First-principles data

* amorphous InGaZnO_x (In/Ga/Zn molar ratio 5/1/3), In atom (bonded to 5 O at 2.06 to 2.22 Å), quenched sample no. 6, free of defects: r²SCAN (remark: such values missed their lab check, which had only other elements; a learned potential made the glass) C_Q(¹¹⁵In) -178 MHz, EFG asymmetry parameter η 0.66
* In-Zn-O in the amorphous phase (In:Zn at. ratio 1:2), In atom (bonded to 5 O at 2.13 to 2.20 Å), quenched sample no. 6, free of defects: r²SCAN (remark: such values missed their lab check, which had only other elements; a learned potential made the glass) C_Q(¹¹⁵In) 248 MHz, EFG asymmetry parameter η 0.45
* amorphous In-Ga-Zn oxide (In:Ga:Zn = 3:1:2), In atom (bonded to 6 O; to 7 O without the defect; 2.93 Å from the defect) at interstitial H (charge +1; as a hydroxyl; nearest metals Ga at 2.3 Å, In at 2.7 Å, In at 2.7 Å, In at 2.9 Å and In at 2.9 Å): LAK on r2SCAN geometries (remark: such values missed their lab check, which had only other elements; a learned potential made the glass; includes a lasting rearrangement of the glass) C_Q(¹¹⁵In) -186 MHz
* amorphous InGaZnO_x (In/Ga/Zn molar ratio 2/3/1), In atom (with a share of the trapped electrons; neighbours O at 2.17, 2.18, 2.19 and 2.20 Å; nearest metal Ga at 2.63 Å; 1.56 Å from the defect) at an O vacancy (charge 0; the missing O was bonded to 1 In, 2 Ga and 1 Zn; nearest metals In at 1.6 Å, Ga at 1.7 Å, Ga at 2.3 Å, Zn at 2.8 Å and Ga at 3.4 Å): HSE06 on r2SCAN geometries (remark: such values missed their lab check, which had only other elements; a learned potential made the glass; the sign means little, as η is near 1) C_Q(¹¹⁵In) -219 MHz, EFG asymmetry parameter η 0.98